Computed values

[HSE06 hybrid DFT] Bi1 Cl1 F2 (001) surface in Cmcm, 14.3 Å thick layer: avg. NN distance r_NN = 2.437 Å, distance between the top and bottom atomic planes of the slab = 13.36 Å, minimum interatomic distance = 2.298 Å
[GGA-PBEsol] TaCrGe, (10-10) film, about 12 Å thick (on the ordered crystal's own axes), with Nb for the outermost Ta: avg. NN distance r_NN = 2.490 Å, separation of the outermost nuclei along the surface normal = 10.19 Å, shortest interatomic distance between a substituted site and the remainder of the film = 2.579 Å
[r2SCAN meta-GGA] C1 Ge9 (100) surface in Imm2, 3.8 Å thick layer: avg. NN distance r_NN = 2.205 Å, distance between the top and bottom atomic planes of the slab = 2.984 Å, minimum interatomic distance = 1.871 Å
[r2SCAN meta-GGA] Ag5 Pt7 (001) surface in C2/m, 13.7 Å thick layer: avg. NN distance r_NN = 2.770 Å, distance between the top and bottom atomic planes of the slab = 12.01 Å, minimum interatomic distance = 2.699 Å
[r2SCAN meta-GGA] Ca1 Fe2 Si2 (101) surface in I4/mmm, 10.8 Å thick layer: avg. NN distance r_NN = 2.408 Å, distance between the top and bottom atomic planes of the slab = 9.968 Å, minimum interatomic distance = 2.219 Å
[r2SCAN meta-GGA] Co2Pt4CuAl in Cm, (010) surface, 4.1 Å film: avg. NN distance r_NN = 2.516 Å, distance between the top and bottom atomic planes of the slab = 2.912 Å, minimum interatomic distance = 2.339 Å
[GGA-PBEsol] Co8N in Fm-3m, (111) surface, 12.3 Å film: avg. NN distance r_NN = 1.975 Å, distance between the top and bottom atomic planes of the slab = 10.21 Å, minimum interatomic distance = 1.813 Å
[rVV10] Se6 Ti2 V1 in C2/m, two-dimensional crystal, number of layers: 2: avg. NN distance r_NN = 2.556 Å, separation of the outermost nuclei along the surface normal = 9.475 Å, average layer-to-layer distance = 6.326 Å
[GGA-PBEsol] Er1 Pd2 Sn1, slab cut parallel to the (110) plane, thickness ≈ 9 Å, La substituted for the outermost Er: avg. NN distance r_NN = 2.783 Å, separation of the outermost nuclei along the surface normal = 8.138 Å, shortest interatomic distance between a substituted site and the remainder of the film = 2.906 Å
[GGA-PBEsol] InCu3O2 in Cmce, (110) surface, 4.6 Å film: avg. NN distance r_NN = 1.902 Å, distance between the top and bottom atomic planes of the slab = 2.727 Å, minimum interatomic distance = 1.805 Å
[r2SCAN meta-GGA] Cu1 La6 Se5 (010) surface in C2/m, 12.7 Å thick layer: avg. NN distance r_NN = 2.970 Å, distance between the top and bottom atomic planes of the slab = 10.90 Å, minimum interatomic distance = 2.818 Å
[GGA-PBEsol] TiCuSn4 in P4/mcc, (101) surface, 6.3 Å film: avg. NN distance r_NN = 2.674 Å, distance between the top and bottom atomic planes of the slab = 4.817 Å, minimum interatomic distance = 2.471 Å
[GGA-PBEsol] CaAuAs in P63mc, (11-20) surface, 6.6 Å film: avg. NN distance r_NN = 2.699 Å, distance between the top and bottom atomic planes of the slab = 5.609 Å, minimum interatomic distance = 2.508 Å
[GGA-PBEsol] MnCo2 in Cmcm, (010) surface, 12.7 Å film: avg. NN distance r_NN = 2.387 Å, distance between the top and bottom atomic planes of the slab = 11.24 Å, minimum interatomic distance = 2.378 Å
[r2SCAN meta-GGA] Ba1 Sb2 Th1 (11-20) surface in R-3m, 11.5 Å thick layer: avg. NN distance r_NN = 3.199 Å, distance between the top and bottom atomic planes of the slab = 9.461 Å, minimum interatomic distance = 3.057 Å
[r2SCAN meta-GGA] Ir1 Mg2 Zn2 (001) surface in C2/c, 9.9 Å thick layer: avg. NN distance r_NN = 2.595 Å, distance between the top and bottom atomic planes of the slab = 8.694 Å, minimum interatomic distance = 2.462 Å